Computed values

According to r²SCAN+rVV10, the reaction O-H* + Ru(EtCp)2 → O-Ru(EtCp)* + EtCpH (Ru(EtCp)2 = bis(ethylcyclopentadienyl)ruthenium) at a full inhibitor layer of pivalic acid (bound by tBuCOOH + OH* → C5H9O2* + H2O; 0.7 per nm²) on methyl-terminated amorphous SiO2 with residual OH (2.8 Si-CH3 and 1.4 OH per nm²), a model of SiOCH (surface cell area 1.45 nm²) (remark: one patch of a glass that a learned potential made; the slab may have a lower form) has a qB(reacting O, TS) from Bader charge analysis of -1.44 e, a qB(reacting H, TS) from Bader charge analysis of 0.42 e, a qB(reacting Ru, TS) from Bader charge analysis of 0.81 e and a qB(reacting C, TS) from Bader charge analysis of -0.18 e.